DFT results

We ran harmonic transition-state theory on r²SCAN+rVV10//rev-vdW-DF2 on the reaction Pt(CH3)3(Cp)* → Pt(CH3)2(Cp)* + CH3* on Si-terminated PtSi(011) (axes b < a < c) precovered with 2.5 H per nm² (cell cross-section 1.58 nm^2) (remark: the same calculation in rev-vdW-DF2 missed its lab check on clean surfaces' barriers; any barrier to entering the layer is left out; only an estimate, as no saddle converged; may be too fast, as any rise to the separated fragments isn't counted) and found that its decadic logarithm of the reactive sticking coefficient at 300 °C in the absence of blocking by the layer is -1.0.

When a Ga atom (with a share of the trapped electrons; neighbours O at 1.94, 1.96 and 1.97 Å; nearest metal Zn at 2.61 Å; 1.34 Å from the defect) at an O vacancy (charge 0; the missing O was bonded to 2 Ga and 1 Zn; nearest metals Ga at 1.3 Å, Zn at 1.9 Å, Ga at 2.7 Å, Zn at 2.8 Å and In at 3.4 Å) in amorphous In-Ga-Zn oxide (In:Ga:Zn = 2:1:2) is calculated with r2SCAN (remark: not checked against measurements; a learned potential made the glass; includes a lasting rearrangement of the glass; with the core hole its sign may differ), the initial-state Ga 1s core-level binding energy shift relative to the Ga average in the defect-free film is 0.21 eV and the Ga 1s binding energy shift without final-state effects, relative to the same atom in the absence of the defect is 0.07 eV.